compound  space group  functional  result
BaPbHf2O6  Pmm2  DFT (PBEsol)  bulk modulus B_0 161 GPa
AlBN2  R3m  PET-OMAD-S (machine-learned potential)  V/N 8 Å³ per atom